DFT results

r2SCAN ΔSCF on HSE06 geometries gives a Si atom (bonded to 1 O at 1.77 Å, 2 Si at 2.42 to 2.43 Å and 1 Hf at 3.08 Å; 1.3 Å from the defect's centre; 0.1 Å into the Si from the interface) at an O vacancy (charge 0; 1.0 Å into the amorphous HfO2 from the interface) in a stack of HfO2 layer on the (001) surface of silicon (remark: atoms' shifts narrowly missed their lab check; one small model of the interface; the frozen core made Si's shifts 12% too large in test molecules) a core-level Si 2p binding-energy shift (relative to the mean line inside the Si without the defect) of 0.83 eV. r2SCAN+rVV10 gives rocksalt-structured ZnO with substitutional Mn at a cation fraction of 16.7% (zero pressure, one Zn40Mn8O48 SQS) an effective coordination number of Zn of 6.0, a mean bond length of Zn of 2.133 Å, an effective coordination number of Mn of 6.0, a mean bond length of Mn of 2.177 Å, an effective coordination number of O of 6.0 and a mean bond length of O of 2.140 Å. DFT (r2SCAN) gives a Zn atom (bonded to 4 O; 3.03 Å from the defect) at interstitial H (charge -1; as H on metal; nearest metals Zn at 1.7 Å, In at 1.8 Å, Zn at 2.7 Å, Zn at 2.8 Å and Zn at 3.0 Å) in amorphous In-Ga-Zn-O (In:Ga:Zn = 2:1:3) (remark: such values missed their lab check; a learned potential made the glass; usually not the lowest form at this charge; includes a lasting rearrangement of the glass; the sign means little, as η is near 1) a quadrupole coupling C_Q of ⁶⁷Zn of 16.9 MHz and a field-gradient asymmetry η of 0.91. LAK on r2SCAN geometries predicts that an In atom (bonded to 4 O; 2.73 Å from the defect) at an O vacancy holding two H (charge +2; as one H on metal and a hydroxyl; the missing O was bonded to 3 In and 1 Ga; nearest metals Ga at 2.0 Å, In at 2.1 Å, In at 2.2 Å, In at 2.4 Å and In at 3.6 Å) in amorphous indium-gallium oxide (3:1 In:Ga) (remark: such values missed their lab check, which had only other elements; a learned potential made the glass) has a quadrupole coupling C_Q of ¹¹⁵In of 191 MHz.